GGA-PBEsol predicts that Hf diffusion within the Σ5 symmetric tilt grain boundary with (210) boundary plane and [001] tilt axis in fcc Cu (remark: the same calculation in r2SCAN missed its lab check) has a Hf–V pair migration energy along [001] (Cu sites) of 1.76 eV, a Hf–V pair migration energy along [1-20] (Cu sites) of 2.14 eV, a hafnium interstitial or interstitialcy migration barrier in the [001] direction of 1.64 eV and a hafnium interstitial or interstitialcy migration barrier in the [1-20] direction of 1.64 eV.